At the GGA-PBEsol level, F$_3$InV (Pm$\bar{3}$m) (-3% (111) biaxial strain) shows a mean atomic volume of 14.0 Å^3/atom.
According to PET-OMAD-S+D3(BJ) (machine-learned potential), AlBiInSb (Pmm2) (-1.6% (010) biaxial strain) has a mean atomic volume of 31.4 Å^3/atom.
According to HISS, MgCdSc8Zr2 (I4/mmm) (-0.8% biaxial strain in the (110) plane) has a mean atomic volume of 23.9 Å^3/atom.
At the PET-OMAD-S (machine-learned potential) level, BeCdSeTe (Pmm2) shows a mean atomic volume of 24.8 Å^3/atom.
At the LDA level, ordered K$_{1.5}$Na$_{0.5}$ZnSe$_2$ (Cm) shows a mean atomic volume of 26.2 Å^3/atom.
According to r²SCAN, Ga$_2$InSrZn (C2) has a mean atomic volume of 22.3 Å^3/atom.
At the LDA level, Ir$_3$Li$_3$SiSn$_2$Ti$_3$ (Imm2) shows a mean atomic volume of 14.2 Å^3/atom.
At the GGA-PBEsol level, Al$_2$MgSe$_4$ (I$\bar{4}$2m) (-1.5% (001) biaxial strain) shows a mean atomic volume of 24.3 Å^3/atom.